Formula  Symmetry  Case  Theory  Remark  Result  expt.
BaSe2  C2/c  -  r2SCAN+rVV10  -  formation energy -1.6 eV atom⁻¹  -
Be3Ni2Co  P-3m1  -  r2SCAN+rVV10  -  magnetic moment per atom 0.0 μB per atom  -
VTiSrTl5S8  P21  -  r2SCAN+rVV10  -  maximum acousto-optic figure of merit M2 for longitudinal waves 493.00 10⁻¹⁵ s³/kg; maximum Brillouin figure of merit n⁷p²/(ρv) 3971 10⁻⁹ m² s/kg; mean refractive index change per unit pressure 87.60 10⁻³ per GPa; maximum stress-optic coefficient 84.91 per TPa  -
Ti2V2W2Zn  P4/mmm  -  DFT-r2SCAN  -  average volume per atom 15 A^3/atom  -
(001)-oriented anticotunnite Li2O surface  -  -  DFT-r2SCAN  -  ionization potential (IP) 4.0 eV  -
KHI2  P21/c  gap: HSE06, wavelength: 589, thickness: 500  r2SCAN with independent particles and HSE06's gap, where absorption reaches 1 per μm  -  photon energy at which the absorption coefficient reaches 1 μm⁻¹ 4.78 eV  -
Bi4As4O11S  P-1  -  DFT-r2SCAN  -  ε_inf 6.03  -
V2BrClF4  P21/m  -  r2SCAN+U+rVV10  -  average volume per atom 17 A^3/atom  -
ScYTe2Se2  P-1  temperature: 600, bands: hse06, carriers: electrons, doping: 19  derived from AMSET without the carriers' screening of phonons (r2SCAN's bands fitted to HSE06's, with spin-orbit coupling), and from the phonons' Boltzmann equation (r2SCAN)  -  maximum n-type thermoelectric figure of merit at 600 K (κL scaled from 300 K) 1.84  -
Cu2Se  P43212  -  DFT-HSE06  -  theoretical E_gap 1.3 eV  Cu2Se (α, Fm-3m): band gap = 1.25 eV
Sr3GeO  Pnma  (121) surface  r2SCAN+rVV10  -  specific surface energy 0.8 J/m^2  -
Cu2Ta4O11  C2/c  -  DFT-r2SCAN  -  bulk modulus K 195 GPa  -
ordered MgSe0.5S0.5  P-4m2  -  DFT-r2SCAN  -  formation energy -1.5 eV atom⁻¹  -
ordered In0.5Ga0.5S  Pnma  temperature: 300  r2SCAN+rVV10  -  κL along c at 300 K (r2SCAN-BTE) 4.96 W/m·K  -
YCa4N3  R-3m  -  DFT-r2SCAN  -  reflectivity difference ΔR between polarisations at λ = 633 nm 14 points; imaginary part of the interband dielectric function averaged over 800–2500 nm 0.1; volume-normalized absorption cross-section of a small spherical particle in water, averaged over λ = 700–1350 nm 13.5 μm² per μm³; volume-normalized absorption cross-section of a small spherical particle in water, averaged over λ = 400–700 nm 9.2 μm² per μm³  -
KBeCl2F  Pnma  -  DFT-HSE06  -  theoretical E_gap 6.8 eV  -
TiMo3N4  Fmm2  -  DFT-r2SCAN  -  density ρ 8.21 g/cm^3; cohesive energy (E_coh) 5.95 eV atom⁻¹; Fermi-level density of states 0.376 per eV per atom  -
VTiTlO5  P212121  -  r2SCAN+U  -  formation energy -2.5 eV atom⁻¹  -
Zn2PbN  P63/mmc  -  DFT-r2SCAN  -  average volume per atom 16 A^3/atom  -
PtWP  Pnma  -  DFT-PBEsol  -  density ρ 15.82 g/cm^3; energy above the lowest-energy combination of other phases 307 meV atom⁻¹; Fermi-level density of states 0.51 per eV per atom  -
LaAlS3  Pnma  -  DFT-r2SCAN  -  density ρ 4.34 g/cm^3; energy above the lowest-energy combination of other phases 47 meV atom⁻¹; cohesive energy (E_coh) 5.15 eV atom⁻¹  -
Cr2VSi6  I4/mmm  -  phonons alone in r2SCAN, at 300 K  -  electron mean free path λ at 300 K (r2SCAN) 8.5 nm  -
Rb2Mn3Te4  Ibam  temperature: 300  Boltzmann equation in PET-OMat, on a structure that the potential relaxed and DFT didn't  without scattering by spins  average κL at 300 K (MLIP, BTE) 0.50 W/m·K; largest eigenvalue of the κl tensor at 300 K (MLIP + BTE) 0.64 W/m·K; lattice thermal conductivity along the least conductive direction at 300 K (BTE, machine-learned potential) 0.27 W/m·K; κph anisotropy ratio (max/min, 300 K, MLFF + BTE) 2.37; κL,avg (300 K, isotopically pure, BTE, MLIP) 0.50 W/m·K; κ_lat (a axis, 300 K, MLIP-BTE) 0.64 W/m·K  -
Sc2NbB5  Cmcm  (010) surface  DFT-r2SCAN  -  specific surface energy 3.1 J/m^2  -
NbTi4CN4  P63mc  -  DFT-r2SCAN  -  average volume per atom 10 A^3/atom  -
LaBaOF3  P4/nmm  -  DFT-r2SCAN  -  magnetic moment per atom 0.0 μB per atom  -
SnPb2O6  Pnnm  -  DFT-HSE06  -  average volume per atom 13 A^3/atom  -
BePd2S3  P-4m2  -  DFT-HSE06  -  theoretical E_gap 1.4 eV  -
Mg4Ru3OsB16  Pm  -  r2SCAN+rVV10  -  magnetic moment per atom 0.0 μB per atom  -
AuCu8Ag3O6  P-1  -  Boltzmann equation in r2SCAN+U  -  lattice thermal conductivity anisotropy κ_max/κ_min at 300 K (r2SCAN+U, BTE) 1.42; κ_lat along the lowest-conductivity axis (T = 300 K, BTE, r²SCAN+U) 1.38 W/m·K; mean fractional linewidth ⟨Γ/ω⟩ at T = 300 K from the r2SCAN+U phonon Boltzmann equation 3.68 %; average lattice thermal conductivity at 300 K from the Boltzmann transport equation with r2SCAN+U 1.62 W/m·K  -
LuV(BO3)2  R-3  temperature: 300  DFT-r2SCAN  without scattering by spins  maximum directional lattice thermal conductivity at 300 K from the Boltzmann transport equation with r2SCAN 10.09 W/m·K; isotropic average of the lattice thermal conductivity tensor at 300 K without isotopic disorder (phonon Boltzmann equation, r2SCAN meta-GGA) 9.74 W/m·K; r2SCAN-BTE κl ∥ a at 300 K 10.09 W/m·K; b-axis lattice thermal conductivity at 300 K from the Boltzmann transport equation with r2SCAN 10.09 W/m·K; κL along c at 300 K (r2SCAN-BTE) 8.74 W/m·K  -
CaMgMn2O4  R-3m  -  HSE06, on the structure from r2SCAN, of the electrons alone, at long wavelengths  -  optical birefringence 0.015; refraction index 1.955  -